DFT results

compound & case & theory & remark & result \\
\hline
free-standing (001) slab of polar orthorhombic (Pca21) ZrO2 with 6 cation layers & polar axis c, with 1 × (F⁻ added on the positive face and H⁺ added on the negative face) per 27 Å² cell & one-shot HSE06 on r2SCAN+rVV10 orbitals and geometries & this method missed its lab check; sensitive to the arrangement of H; the k-mesh can miss a band edge & ionisation energy from the bulk band edge (polarisation's positive face) 7.34 eV; IE from the bulk valence band edge (P⁻ face) 7.56 eV \\
unsupported 6-cation-layer Hf0.5Zr0.5O2 (100) slab cleaved from the monoclinic P21/c phase & Hf and Zr in alternate planes, with 2 × (O replaced by NH) on each face per 27 Å² cell & one-shot HSE06 on r2SCAN+rVV10 orbitals and geometries & this method missed its lab check; sensitive to the arrangement of H; the k-mesh can miss a band edge & ionisation potential from the bulk valence band maximum averaged over the two faces 6.88 eV \\
unsupported 6-cation-layer HfO2 (001) slab cleaved from the monoclinic P21/c phase & at +3% biaxial strain, bare & HSE06 on r2SCAN+rVV10 geometries & not checked against measurements; the k-mesh can miss a band edge & ionisation energy I (mean of top and bottom faces) 7.89 eV; electron affinity averaged over both surfaces 2.44 eV; calculated band-gap energy (counting any surface states) 5.45 eV \\
6-cation-layer free-standing (0001) slab of hexagonal wurtzite ZnO (P63mc) & 2×2 cell, with 2 × (F⁻ added on the positive face and H⁺ added on the negative face) per 36 Å² cell & r2SCAN+rVV10 & not checked against measurements; sensitive to the arrangement of H; the k-mesh can miss a band edge & ionization potential (IP) on the positive-polarization side 6.84 eV; ionization potential of the negatively polarized surface 4.75 eV; electron affinity (EA) on the face with positive polarisation charge 5.50 eV; χ (P⁻ surface) 3.41 eV; calculated band-gap energy (counting any surface states) 1.34 eV \\
a free-standing (001) film of 4 cation layers cut from α-PbO2-type (Pbcn) TiO2 & indexed on a 4.5 × 5.5 × 4.9 Å cell, bare & one-shot HSE06 on r2SCAN+rVV10 orbitals and geometries & not checked against measurements; the k-mesh can miss a band edge & ionisation energy I (mean of top and bottom faces) 8.00 eV \\
a free-standing (11-20) film of 6 cation layers cut from α (corundum, R-3c) Al2O3 & indexed on a 4.8 × 4.8 × 13.0 Å cell, with 1 NH3 taken up on each face per 36 Å² cell & r2SCAN+rVV10 & the same calculation in HSE06 missed its lab check; sensitive to the arrangement of H; the k-mesh can miss a band edge & ionisation potential from the bulk valence band maximum averaged over the two faces 6.70 eV \\
unsupported (11-20) slab of corundum-type α-Ga2O3 (space group R-3c) containing 7 cation layers & indexed on a 5.0 × 5.0 × 13.4 Å cell, bare & one-shot HSE06 on r2SCAN+rVV10 orbitals and geometries & not checked against measurements; the k-mesh can miss a band edge & ionisation energy I (mean of top and bottom faces) 8.27 eV; electron affinity averaged over both surfaces 4.68 eV; calculated band-gap energy (counting any surface states) 3.59 eV \\
unsupported ultrathin film of rutile-phase GeO2 (P42/mnm) consisting of 6 cation planes parallel to (101) & 2×1 cell, with 1 H2O taken up on each face per 46 Å² cell & r2SCAN+rVV10 & not checked against measurements; sensitive to the arrangement of H; the k-mesh can miss a band edge & ionisation energy I (mean of top and bottom faces) 7.80 eV; electron affinity averaged over both surfaces 5.66 eV; calculated band-gap energy (counting any surface states) 2.14 eV \\